First-principles data

compound	symmetry	case	functional	remark	result
cubic Y2O3	-	Zn-on-Y substitution, charge 0, spin 1/2, on the Y site with 6 O at a mean 2.28 Å, about C1 symmetry, nucleus: O with 4 Y at 2.26 to 2.37 Å, 2.79 Å from the atom with the most spin	HSE06	a lower, rearranged state exists; the sign means little, as η is near 1	eQV_zz/h at the ¹⁷O nucleus 1.09 MHz; EFG asymmetry (Vxx − Vyy)/Vzz 0.94
ferroelectric orthorhombic HfO2	-	C-on-O substitution neighboring an O vacancy, charge +1, spin 1/2, on the O site with 4 Hf at a mean 2.18 Å and the O site with 4 Hf at a mean 2.18 Å, about C1 symmetry, nucleus: O with 3 Hf at 2.02 to 2.21 Å, 2.51 Å from the atom with the most spin	r2SCAN on HSE06 geometries	this charge is never the stable one; the electron may be partly the host's own	eQV_zz/h at the ¹⁷O nucleus 1.85 MHz; site spin magnetisation (Voronoi-cell integration) 0.079 electrons
monoclinic ZrO2	P21/c	Sc on Zr's site next to interstitial H, charge -1, spin 1/2, about C1 symmetry, nucleus: O with 4 Zr at 2.16 to 2.28 Å, 3.98 Å from the atom with the most spin	DD-PBE0 on HSE06 geometries	this charge is never the stable one; the sign means little, as η is near 1	eQV_zz/h at the ¹⁷O nucleus -0.56 MHz
α-Al2O3	R-3c	Sc on Al's site, charge +1, spin 1/2, about C1 symmetry, nucleus: O with 3 Al at 1.86 to 2.01 Å, with the most spin	r2SCAN on HSE06 geometries	-	eQV_zz/h at the ¹⁷O nucleus -8.39 MHz; site spin magnetisation (Voronoi-cell integration) 0.509 electrons
rutile TiO2	P42/mnm	vacancy of O, charge 0, spin 1, about C1 symmetry, nucleus: O with 3 Ti at 1.75 to 2.03 Å, 7.2 Å from the atom with the most spin	r2SCAN on HSE06 geometries	-	eQV_zz/h at the ¹⁷O nucleus 1.29 MHz; site spin magnetisation (Voronoi-cell integration) 0.010 electrons
zircon-type ZrSiO4	-	Y-on-Zr substitution neighboring an Y-on-Zr substitution, charge -1, spin 1/2, about Cs symmetry, nucleus: O with 1 Si at 1.60 Å and 2 Zr at 2.15 to 2.30 Å, 2.65 Å from the atom with the most spin, mean of 2 alike	PBEsol on HSE06 geometries	the sign means little, as η is near 1	eQV_zz/h at the ¹⁷O nucleus 1.78 MHz
beta-Ga2O3	C2/m	Mn on Ga's site, charge -1, spin 5/2, on the Ga site with 6 O at a mean 2.00 Å, about Cs symmetry, nucleus: O with 3 Ga at 1.84 to 2.03 Å and 1 Mn at 2.25 Å, 2.25 Å from the atom with the most spin, mean of 3 alike	r2SCAN on HSE06 geometries	-	eQV_zz/h at the ¹⁷O nucleus 3.62 MHz; site spin magnetisation (Voronoi-cell integration) 0.048 electrons
alpha-quartz SiO2	-	Hf-on-Si substitution neighboring a N-on-O substitution, charge +1, spin 1, about C1 symmetry, nucleus: O with 2 Si at 1.59 to 1.62 Å, 2.72 Å from the atom with the most spin	r2SCAN on HSE06 geometries	-	eQV_zz/h at the ¹⁷O nucleus -4.95 MHz; site spin magnetisation (Voronoi-cell integration) 0.038 electrons
zircon-type HfSiO4	-	Al-on-Si substitution neighboring a B-on-Si substitution, charge -1, spin 1/2, about Cs symmetry, nucleus: O with 1 Al at 1.73 Å and 2 Hf at 2.04 to 2.15 Å, 2.77 Å from the atom with the most spin, mean of 2 alike	DD-PBE0 on HSE06 geometries	the sign means little, as η is near 1	eQV_zz/h at the ¹⁷O nucleus 1.17 MHz
MgO	-	S-on-O substitution, charge +1, spin 1/2, about D2h symmetry, nucleus: O with 6 Mg at 2.11 to 2.18 Å, 2.92 Å from the atom with the most spin, mean of 2 alike	r2SCAN on HSE06 geometries	-	eQV_zz/h at the ¹⁷O nucleus -2.09 MHz; site spin magnetisation (Voronoi-cell integration) 0.132 electrons
rutile GeO2	P42/mnm	Ga on Ge's site, charge 0, spin 1/2, about Cs symmetry, nucleus: O with 3 Ge at 1.89 to 1.90 Å, 2.64 Å from the atom with the most spin, mean of 2 alike	r2SCAN on HSE06 geometries	-	eQV_zz/h at the ¹⁷O nucleus 7.12 MHz; site spin magnetisation (Voronoi-cell integration) 0.036 electrons
ordered Hf0.5Zr0.5O2	No. 7	Co-on-Hf substitution, polar orthorhombic phase, Hf and Zr in alternate (001) planes, charge 0, spin 5/2, about C1 symmetry, nucleus: O with 1 Co at 2.05 Å, 2 Zr at 2.13 to 2.25 Å and 1 Hf at 2.26 Å, 2.05 Å from the atom with the most spin	r2SCAN on HSE06 geometries	a lower, rearranged state exists	eQV_zz/h at the ¹⁷O nucleus -2.22 MHz; site spin magnetisation (Voronoi-cell integration) 0.169 electrons